DFT results

formula & space group & system & measured & theory & remark & result \\
\hline
PdAuIn & R-3m & (11-20) surface, 6.6 Å film & - & MS-B86bl & - & workfunction 4.38 eV \\
Ta$_5$Si$_3$ (pentatantalum trisilicide) & #69 & Sb replacing Ta (4-fold site), 1 in 20 & - & r²SCAN+SOC & - & electronic density of states near the Fermi level (within about 0.4 eV) 0.378 states/eV per atom \\
pyrochlore indium digermanate & - & Li replacing Ge, 1 in 8 & undoped In2Ge2O7 (C2/m): band gap = 4.43 eV & r²SCAN & - & calculated largest energy gap near the Fermi level 1.667 eV; calculated HOMO-LUMO gap 0.000 eV \\
Zr$_3$NbGa$_2$C$_2$ & #156 & neutral Ga vacancy (next to 6 Ga, 3 Nb and 3 Zr), 32-atom cell & - & HSE & - & electronic density of states near the Fermi level (within about 0.4 eV) 0.332 states/eV per atom \\
GaSn$_2$Sb & #122 & - & - & MACE-MPA-0 (machine-learned potential) & without LO-TO splitting & highest optical phonon frequency at Γ 196 1/cm \\
ScZn2Ga & P4/mmm & Ge substituting for Ga, 12.5% Ge & - & r²SCAN & - & lattice parameter a 3.991 Å; unit-cell parameter c 4.122 Å; average distance from the impurity site to the 12 nearest atoms 2.870 Å; ΔV/V (per-atom volumes) -0.077 % \\
Pt$_3$SSe$_3$Te$_2$ & #8 & neutral antisite Te on the Se sublattice (site 1 of 3), 27-atom cell & - & r²SCAN+D3(BJ) & - & electronic density of states near the Fermi level (within about 0.4 eV) 0.232 states/eV per atom \\
YRu2Ga2C & P4/mmm & Ag substituting for Ru, 1 in 8 & - & PET-OMat-S (machine-learned potential) & - & energy of substitution 2.52 eV \\
YTaN$_2$ (010) & #62 & 4.8 Å film & - & r²SCAN & - & specific surface energy 2.13 J m⁻² \\
VBiO$_3$ (100) & #62 & 5.6 Å film & - & HSE & - & maximum local spin moment 1.423 Bohr magnetons \\
SrSnS$_2$ (100) & #31 & 8.3 Å film & - & WC & doubtful: it includes the strain energy of another functional's geometry & specific surface energy 0.60 J m⁻² \\
Bi2CeLi3 & P-3m1, trigonal & - & - & r²SCAN & - & magnetic moment per atom 0.17 μB per atom \\
ordered Ga$_{0.375}$Al$_{0.625}$P$_{0.625}$Sb$_{0.375}$ & #25 & - & - & GGA-PBEsol & - & calculated largest energy gap near the Fermi level 0.557 eV; calculated HOMO-LUMO gap 0.557 eV \\
ordered LaIr$_2$As$_{0.5}$P$_{1.5}$ & #115 & Ga replacing As, 1 in 4 & - & HSE & doubtful: it includes the strain energy of another functional's geometry & energy of substitution 0.39 eV \\
ThCr2Si2-type BaRh2As2 & I4/mmm & - & - & r²SCAN+rVV10 & - & electronic density of states near the Fermi level (within about 0.4 eV) 0.665 states/eV per atom \\
RhPt$_3$Sb$_8$ (0001) & #148 & 3.7 Å film & - & SOGGA & - & workfunction 4.48 eV \\
YbNi2AsP & Fmm2 & - & - & r²SCAN & - & isotropic shear modulus μ (Hill approximation) 63.53 GPa; Young's modulus (Voigt–Reuss–Hill average) 162.3 GPa; excess enthalpy over a mechanical mixture of I4/mmm YbNi$_2$P$_2$ and I4/mmm YbNi$_2$As$_2$ 8.286 meV per atom; ν$_{VRH}$ 0.278; polycrystalline P-wave velocity 4.814 km s⁻¹; aggregate shear-wave velocity V$_S$ 2.671 km s⁻¹ \\
ZrRuIrAl & #216 & neutral Al vacancy, 32-atom cell & - & HSE & - & calculated largest energy gap near the Fermi level 0.339 eV; calculated HOMO-LUMO gap 0.000 eV \\
Zn8BS9 & Cm & middle pair & - & r²SCAN & - & pairwise interaction energy ΔE$_{int}$ (positive = repulsive) -0.280 eV \\
FeGa$_3$ (iron trigallide) & #136 & Ta replacing Ga (2-fold site), 1 in 24 & - & DFT-LDA & doubtful: it includes the strain energy of another functional's geometry & energy of substitution 1.61 eV \\
VCo$_3$Ni$_3$ & #176 & - & - & GGA-PBEsol & - & magnetic moment per atom 0.68 μB per atom \\
ordered In$_{0.75}$Ga$_{0.25}$As$_{0.5}$Sb$_{0.5}$ (100) & #12 & 20.1 Å film & - & GGA-PBEsol & - & specific surface energy 0.66 J m⁻² \\
Zr$_4$HF$_3$ & #121 & - & - & r²SCAN & - & ΔE$_f$ -1.78 eV atom⁻¹ \\
Pb$_3$O$_4$ (lead tetroxide) & #55 & - & - & HSE & - & lattice parameter a 7.147 Å; cell length b 9.944 Å; unit-cell parameter c 3.439 Å \\
Ca$_3$Al$_2$O$_6$ (C3A) & #139 & (101)-oriented surface, 3.6 Å film & - & HISS & - & calculated smallest direct gap 5.342 eV \\
Hf$_4$C$_2$AsTe (11-20) & #187 & 5.1 Å film & - & rev-vdW-DF2 & - & electronic density of states near the Fermi level (within about 0.2 eV) 0.628 states/eV per atom \\
tetragonal Cu$_3$AsS$_4$ & - & Te replacing Cu (site 1 of 2), 1 in 12 & - & TASK & - & electronic density of states near the Fermi level (within about 0.4 eV) 0.341 states/eV per atom \\
Hf10Ga6C & P-31m & (10-11) surface, 8.7 Å film & - & HISS & doubtful: it includes the strain energy of another functional's geometry & specific surface energy 2.17 J m⁻² \\
GeSiCSn & #6 & neutral Ge vacancy (next to 1 Si and 3 Sn), 32-atom cell, from the pure elements & - & HSE & doubtful: it includes the strain energy of another functional's geometry & E$_{form}$ -0.07 eV \\
Sr$_4$Au$_2$N (100) & #139 & 12.6 Å film & - & MACE-MPA-0 (machine-learned potential) & - & specific surface energy 0.35 J m⁻² \\
Mg6LaCu2 & P4/mmm & Ca substituting for Mg (site 2 of 3), 1 in 24 & - & HSE12s & - & electronic density of states near the Fermi level (within about 0.4 eV) 0.484 states/eV per atom \\
NdY$_3$S$_6$ & #11 & - & - & r²SCAN & - & magnetic moment per atom 0.30 μB per atom \\